Calculated properties

| Compound | Space group | Theory | Formation enthalpy [eV atom⁻¹] |
|---|---|---|---|
| tetragonal GdRhTl5 | P4/mmm, #123 | r²SCAN | -0.2 |
| orthorhombic CsB3O5 (caesium triborate) | Fdd2, #43 | r²SCAN | -2.6 |